Simulation summary

compound & space group & theory & formation energy [eV/atom] & experimental value \\
\hline
Ba4Cu3ScO9 & Pm-3n & r2SCAN+U & -2.31 & - \\
HO4PbV & Pc, no. 7 & r2SCAN+rVV10 & -1.95 & - \\
celestine (strontium sulphate) & Pnma, no. 62 & r2SCAN & -2.42 & formation enthalpy = -1453.1 kJ/mol (298 K) \\
BiBr2ClSSe3W2 & P1, no. 1 & r2SCAN & -0.76 & - \\
Ga8Sb3Se8 & P-3, no. 147 & r2SCAN+D4 & -0.55 & - \\
GeK2O5Ti & P4/nmm, no. 129 & r2SCAN & -2.38 & - \\
La7Ni8InO16(O2)8 & P1 & r2SCAN+U & -1.77 & - \\
O24PbS2Se4Sn2 & P-1, no. 2 & r2SCAN+rVV10 & -1.03 & - \\
GeNa2Se3 & Cmc2_1, no. 36 & r2SCAN+rVV10 & -0.84 & - \\
Mg11BeSi12As24 & P1 & r2SCANh & -0.41 & - \\
Cd5SeTe4 & P3m1, no. 156 & r2SCAN+rVV10 & -0.55 & - \\
rhenium technetium oxide ReTcO6 & Fm-3m, no. 225 & r2SCAN & -1.62 & - \\
yttrium copper tin sulfide Y3CuSnS7 & P6_3, no. 173 & r2SCAN & -1.67 & - \\
mercury manganese oxide HgMn3O7 & P-1, no. 2 & r2SCAN+U & -1.57 & - \\
Cs2La2AsS2 & R-3m & optB86b-vdW & -1.59 & - \\
V5Ni2Ge & Pmm2 & r2SCAN & -0.23 & - \\
hafnium zirconium oxide HfZr2O6 & P2_1/c, no. 14 & r2SCAN & -3.76 & - \\
sodium nickel iridium oxide Na2NiIrO6 & R3, no. 146 & r2SCAN+U & -1.16 & - \\
iron aluminum germanide Fe2AlGe & Fm-3m, no. 225 & r2SCAN & 0.03 & - \\
luzonite-type As4Ga3In & - & r2SCAN & -0.42 & - \\
Ca12CoMn3O48Zr16 & P1, no. 1 & r2SCAN & -3.39 & - \\
SeSn2Te & R3m, no. 160 & r2SCAN+rVV10 & -0.35 & - \\
Ni2AlSi & P63/mmc & r2SCAN & -0.58 & - \\
B20CaMo4Sn3Zr8 & P-31m, no. 162 & r2SCAN & -0.77 & - \\